DFT results

wakefieldite-(Nd) (neodymium vanadate) was studied in r2SCAN meta-GGA, where its 1D u_rms(Nd) at 298 K equals 0.072 angstrom, its 1D u_rms(V) at 298 K equals 0.071 angstrom and its 1D u_rms(O) at 298 K equals 0.101 angstrom.

Within r2SCAN meta-GGA, Ca₂HfSnO₆ (P2₁/c, no. 14) is found to have a 1D u_rms(Ca) at 298 K of 0.082 angstrom, a 1D u_rms(Hf) at 298 K of 0.055 angstrom, a 1D u_rms(Sn) at 298 K of 0.053 angstrom and a 1D u_rms(O) at 298 K of 0.081 angstrom.

Mn₃Co₄Al (I4/mmm, no. 139) was studied in r2SCAN meta-GGA, where its 1D u_rms(Mn) at 298 K equals 0.058 angstrom, its 1D u_rms(Co) at 298 K equals 0.059 angstrom and its 1D u_rms(Al) at 298 K equals 0.064 angstrom.

vanadium dioxide (Pbca, no. 61) was studied in r2SCAN+U, where its 1D u_rms(V) at 298 K equals 0.058 angstrom and its 1D u_rms(O) at 298 K equals 0.073 angstrom.

ZnMnFe₄O₈ (F4̄3m, no. 216) was studied in r2SCAN+U, where its 1D u_rms(Zn) at 298 K equals 0.074 angstrom, its 1D u_rms(Mn) at 298 K equals 0.072 angstrom, its 1D u_rms(Fe) at 298 K equals 0.068 angstrom and its 1D u_rms(O) at 298 K equals 0.072 angstrom.

ilmenite-type TlSbO₃ (R3̄, no. 148) was studied in r2SCAN+rVV10, where its 1D u_rms(Tl) at 298 K equals 0.129 angstrom, its 1D u_rms(Sb) at 298 K equals 0.094 angstrom and its 1D u_rms(O) at 298 K equals 0.112 angstrom.

Within r2SCAN meta-GGA, Ba3MgIr2O9 (P63/mmc) is found to have a 1D u_rms(Ba) at 298 K of 0.082 angstrom, a 1D u_rms(Mg) at 298 K of 0.075 angstrom, a 1D u_rms(Ir) at 298 K of 0.058 angstrom and a 1D u_rms(O) at 298 K of 0.087 angstrom.

ZrFeP (Pnma) was studied in r2SCAN meta-GGA, where its 1D u_rms(Zr) at 298 K equals 0.059 angstrom, its 1D u_rms(Fe) at 298 K equals 0.074 angstrom and its 1D u_rms(P) at 298 K equals 0.066 angstrom.

TlPt₂Se₃ (P3̄m1, no. 164) was studied in r2SCAN meta-GGA, where its 1D u_rms(Tl) at 298 K equals 0.138 angstrom, its 1D u_rms(Pt) at 298 K equals 0.102 angstrom and its 1D u_rms(Se) at 298 K equals 0.108 angstrom.

Within r2SCAN+U, Zn₂MnTeO₆ (C2/c, no. 15) is found to have a 1D u_rms(Zn) at 298 K of 0.081 angstrom, a 1D u_rms(Mn) at 298 K of 0.087 angstrom, a 1D u_rms(Te) at 298 K of 0.060 angstrom and a 1D u_rms(O) at 298 K of 0.084 angstrom.

Within r2SCAN+rVV10, C₂H₃O₇PU (P2₁/c, no. 14) is found to have a 1D u_rms(U) at 298 K of 0.092 angstrom, a 1D u_rms(H) at 298 K of 0.192 angstrom, a 1D u_rms(C) at 298 K of 0.121 angstrom, a 1D u_rms(P) at 298 K of 0.090 angstrom and a 1D u_rms(O) at 298 K of 0.131 angstrom.

Within r2SCAN meta-GGA, Sr₂ZnPN (P2₁/m, no. 11) is found to have a 1D u_rms(Sr) at 298 K of 0.091 angstrom, a 1D u_rms(Zn) at 298 K of 0.090 angstrom, a 1D u_rms(P) at 298 K of 0.094 angstrom and a 1D u_rms(N) at 298 K of 0.092 angstrom.

double perovskite Sr₂HoRuO₆ was studied in r2SCAN meta-GGA, where its 1D u_rms(Sr) at 298 K equals 0.088 angstrom, its 1D u_rms(Ho) at 298 K equals 0.061 angstrom, its 1D u_rms(Ru) at 298 K equals 0.053 angstrom and its 1D u_rms(O) at 298 K equals 0.089 angstrom.

Sr2Ga2SiO7 (P21) was studied in r2SCAN meta-GGA, where its 1D u_rms(Sr) at 298 K equals 0.088 angstrom, its 1D u_rms(Ga) at 298 K equals 0.073 angstrom, its 1D u_rms(Si) at 298 K equals 0.070 angstrom and its 1D u_rms(O) at 298 K equals 0.094 angstrom.

Within r2SCAN+rVV10, C₄H₆CuO₆ (P2₁/c, no. 14) is found to have a 1D u_rms(Cu) at 298 K of 0.130 angstrom, a 1D u_rms(H) at 298 K of 0.202 angstrom, a 1D u_rms(C) at 298 K of 0.134 angstrom and a 1D u_rms(O) at 298 K of 0.141 angstrom.

Within r2SCAN meta-GGA, Ba7Ge(BO3)6 (R-3) is found to have a 1D u_rms(Ba) at 298 K of 0.100 angstrom, a 1D u_rms(Ge) at 298 K of 0.073 angstrom, a 1D u_rms(B) at 298 K of 0.087 angstrom and a 1D u_rms(O) at 298 K of 0.104 angstrom.

Within r2SCAN+rVV10, RbPSeS2 (Immm) is found to have a 1D u_rms(Rb) at 298 K of 0.179 angstrom, a 1D u_rms(P) at 298 K of 0.142 angstrom, a 1D u_rms(Se) at 298 K of 0.159 angstrom and a 1D u_rms(S) at 298 K of 0.172 angstrom.

Rb2WO4 (C2/m) was studied in r2SCAN meta-GGA, where its 1D u_rms(Rb) at 298 K equals 0.149 angstrom, its 1D u_rms(W) at 298 K equals 0.122 angstrom and its 1D u_rms(O) at 298 K equals 0.169 angstrom.

cristobalite-type germanium dioxide (P4₁2₁2, no. 92) was studied in r2SCAN meta-GGA, where its 1D u_rms(Ge) at 298 K equals 0.093 angstrom and its 1D u_rms(O) at 298 K equals 0.121 angstrom.

Ti₆Ga₂O (Fm3̄m, no. 225) was studied in r2SCAN meta-GGA, where its 1D u_rms(Ti) at 298 K equals 0.073 angstrom, its 1D u_rms(Ga) at 298 K equals 0.072 angstrom and its 1D u_rms(O) at 298 K equals 0.074 angstrom.

Within r2SCAN meta-GGA, Sr₂BiRuO₆ (P2₁/c, no. 14) is found to have a 1D u_rms(Sr) at 298 K of 0.096 angstrom, a 1D u_rms(Bi) at 298 K of 0.084 angstrom, a 1D u_rms(Ru) at 298 K of 0.060 angstrom and a 1D u_rms(O) at 298 K of 0.106 angstrom.

Within r2SCAN meta-GGA, Ca₃Cu₂O₅ (Immm, no. 71) is found to have a 1D u_rms(Ca) at 298 K of 0.076 angstrom, a 1D u_rms(Cu) at 298 K of 0.068 angstrom and a 1D u_rms(O) at 298 K of 0.084 angstrom.

Within r2SCAN+rVV10, rocksalt rubidium chloride (Fm3̄m, no. 225) is found to have a 1D u_rms(Rb) at 298 K of 0.163 angstrom and a 1D u_rms(Cl) at 298 K of 0.167 angstrom.

rocksalt manganese sulfide was studied in r2SCAN meta-GGA, where its 1D u_rms(Mn) at 298 K equals 0.106 angstrom and its 1D u_rms(S) at 298 K equals 0.087 angstrom.